Simulation summary

We ran r2SCAN+rVV10 on an M-phase (P21/c) Hf<sub>0.5</sub>Zr<sub>0.5</sub>O<sub>2</sub> (100) film with 6 layers of metal ions and vacuum on both sides (alternating Hf/Zr layers, coverage of 3 H<sub>2</sub>O per 27 Å² surface cell on each side) (remark: not checked against measurements) and found that its energy relative to the bulk monoclinic (P21/c) phase and free H2O at 0 K is -133.7 meV per cation.

When an M-phase (P21/c) ZrO<sub>2</sub> (111) film with 3 layers of metal ions and vacuum on both sides (4 H<sub>2</sub>O(ads) per side per cell, cell area 49 Å²) is calculated with PBEsol on r2SCAN+rVV10 geometries (remark: not checked against measurements), the energy relative to the bulk monoclinic (P21/c) phase and free H2O at 0 K is -120.2 meV per cation.

We ran r2SCAN on r2SCAN+rVV10 geometries on an isolated slab with 6 metal-atom layers built from bulk ferroelectric Pca21 HfO<sub>2</sub> in the (010) orientation (P ∥ c, 4 H<sub>2</sub>O(ads) per face, 26 Å² cell) (remark: not checked against measurements) and found that its energy relative to the bulk monoclinic (P21/c) phase and free H2O at 0 K is -197.6 meV per cation and its energy of the crystal that it was cut from relative to the bulk monoclinic (P21/c) phase is 61.7 meV per cation.